According to r²SCAN, La6CoIrPt2 (R3) has a bulk resistivity times mean free path along the axis where the product is largest of 38.3 ×10⁻¹⁶ Ω m². At the r²SCAN level, intermetallic La₂MgAl₃ (R3̄m, #166) shows a bulk resistivity times mean free path along the axis where the product is largest of 22.2 ×10⁻¹⁶ Ω m². At the r²SCAN level, Y₆PtP₂Se₃ (C2/m, #12) shows a bulk resistivity times mean free path along the axis where the product is largest of 39.8 ×10⁻¹⁶ Ω m². According to r²SCAN, Sc5Pd4Sn (P4/mmm) has a bulk resistivity times mean free path along the axis where the product is largest of 22.5 ×10⁻¹⁶ Ω m². According to r²SCAN, intermetallic Pd₂CuAl (I4/mmm, #139) has a bulk resistivity times mean free path along the axis where the product is largest of 14.3 ×10⁻¹⁶ Ω m². According to r²SCAN, K2LiPt2O6 (C2/m) has a bulk resistivity times mean free path along the axis where the product is largest of 481 ×10⁻¹⁶ Ω m² and a current spin polarization of -93 %. According to r²SCAN, niobium gallium carbide (Nb₂GaC) (R3m, #160) has a bulk resistivity times mean free path along the axis where the product is largest of 39.9 ×10⁻¹⁶ Ω m². According to r²SCAN+rVV10, Hf2AsSe2 (R-3m) has a bulk resistivity times mean free path along the axis where the product is largest of 215 ×10⁻¹⁶ Ω m². According to r²SCAN, rhodium niobium sulfide (RhNb₄S₈) (P6₃/mmc, #194) has a bulk resistivity times mean free path along the axis where the product is largest of 57.5 ×10⁻¹⁶ Ω m². According to r²SCAN, intermetallic La₃Ni₂Ru₄ (P1̄, #2) has a bulk resistivity times mean free path along the axis where the product is largest of 50.8 ×10⁻¹⁶ Ω m². At the r²SCAN level, La2Rh4Ge3 (Cmce) shows a bulk resistivity times mean free path along the axis where the product is largest of 39.2 ×10⁻¹⁶ Ω m². According to r²SCAN, intermetallic La₃Rh₂PdIn₃ (P6̄2m, #189) has a bulk resistivity times mean free path along the axis where the product is largest of 34.7 ×10⁻¹⁶ Ω m². At the r²SCAN level, Zr6AgC4 (Cmcm) shows a bulk resistivity times mean free path along the axis where the product is largest of 50.8 ×10⁻¹⁶ Ω m². At the r²SCAN level, intermetallic YScMg₆ (P4/mmm, #123) shows a bulk resistivity times mean free path along the axis where the product is largest of 16.4 ×10⁻¹⁶ Ω m². At the r²SCAN level, Ti4Mo3Cu (Pmmm) shows a bulk resistivity times mean free path along the axis where the product is largest of 14.9 ×10⁻¹⁶ Ω m². At the r²SCAN level, intermetallic Sr₄Mg₃Ga (P4/mmm, #123) shows a bulk resistivity times mean free path along the axis where the product is largest of 22.9 ×10⁻¹⁶ Ω m².